Simulation summary

| Formula | Space group | Case | Functional | Remark | Surface energy [J/m²] |
|---|---|---|---|---|---|
| triclinic Ti<sub>2</sub>TaNb<sub>3</sub> | P-1 | (010) surface, 10.7 Å thick film | PBEsol | - | 2.42 |
| monoclinic LaTaN<sub>2</sub>O | P2<sub>1</sub>/m | (010) surface, 3.9 Å thick film | PBEsol | - | 0.91 |
| trigonal Rh<sub>2</sub>NiZn<sub>3</sub> | P-3m1 | (10-10) surface, 7.2 Å thick film | HSE12s | doubtful: it includes the strain energy of another functional's geometry | 2.04 |
| Mg2Cd3S4Se | R3m | (11-20) surface, 6.2 Å film | PET-OMAD-S (machine-learned potential) | - | 0.49 |
| LiTaCoGa | F-43m | (110) surface, 10.3 Å film | mBEEF | doubtful: it includes the strain energy of another functional's geometry | 2.28 |
| tetragonal Pt<sub>3</sub>Cu | P4/mmm | (110) surface, 7.7 Å thick film | r2SCAN+SOC | doubtful: it includes the strain energy of another functional's geometry | 2.05 |
| hexagonal RhPdAs | P-62m | (10-10) surface, 11.1 Å thick film | HSE06 | doubtful: it includes the strain energy of another functional's geometry | 1.50 |
| rhombohedral AgSnCl<sub>3</sub> | R-3 | (0001) surface, 12.0 Å thick film | PET-OMat-S (machine-learned potential) | - | 0.01 |
| rhombohedral Ir | R-3m | (0001) surface, 13.3 Å thick film | r2SCAN | - | 2.35 |
| BaCrS3 | P63/mmc | (10-10) surface, 5.7 Å film | PBEsol | - | 0.33 |
| orthorhombic ZrTi<sub>2</sub>SiO<sub>8</sub> | Cmmm | (010) surface, 9.7 Å thick film | r2SCAN | - | 0.87 |
| cubic MoAl | Fd-3m | (110) surface, 6.5 Å thick film | SevenNet-l3i5 (machine-learned potential) | - | 1.77 |
| HfTi2VO8 | Immm | (010) surface, 9.8 Å film | vdW-DF2 | doubtful: it includes the strain energy of another functional's geometry | 0.61 |
| rhombohedral NiPtO<sub>3</sub> | R-3 | (11-20) surface, 10.3 Å thick film | r2SCAN | not the ground state | 1.87 |
| CoPd2Ni | R3m | (11-20) surface, 4.0 Å film | PBEsol | - | 2.14 |
| Pt2AuTe3(0001) slab | P-3m1 | 15.3 Å thick layer | PET-MAD-S 1.6 (machine-learned potential) | - | 0.24 |
| Sr2Cu | Pnma | (010) surface, 6.4 Å film | HSE06 | doubtful: it includes the strain energy of another functional's geometry | 0.49 |
| rhombohedral V<sub>3</sub>PO<sub>7</sub> | R3m | (11-20) surface, 4.0 Å thick film | PBEsol | - | 1.54 |
| monoclinic TaNbGe<sub>4</sub> | C2/m | (110) surface, 9.4 Å thick film | TM | doubtful: it includes the strain energy of another functional's geometry | 2.06 |
| tetragonal MgSnN<sub>2</sub> | I-42d | (110) surface, 3.4 Å thick film | TPSS | doubtful: it includes the strain energy of another functional's geometry | 1.50 |
| cubic GdHg | Pm-3m | (110) surface, 10.4 Å thick film | PBEsol | - | 0.94 |
| In2Al3P4Sb | R3m | (11-20) surface, 8.2 Å film | PET-MAD-S 1.6 (machine-learned potential) | - | 0.71 |
| rhombohedral CdHgS<sub>2</sub> | R-3m | (10-10) surface, 4.7 Å thick film | r2SCAN | - | 0.58 |
| YSc8 | I4/mmm | (110) surface, 6.9 Å film | WC | doubtful: it includes the strain energy of another functional's geometry | 1.33 |